DFT-PBEsol run on CsRbV2N4 in F-43m (remark: doubtful: the cell and its end members may not have kept one structure) finished: energy of mixing from RbVN2 and CsVN2 in the Fd-3m structure = -1.269 meV/atom